Simulation summary

Calculations on Al$_2$CS (R$\bar{3}$m) (+1% uniaxial deformation along [1$\bar{1}$00]) with DFT (PBE) yield a volume of 12.3 Å³/atom. With DFT (PBEsol), we obtain for Ca3Ag3PAs2 (P-6) (-2.4% biaxial strain in the (0001) plane) a volume of 19.5 Å³/atom.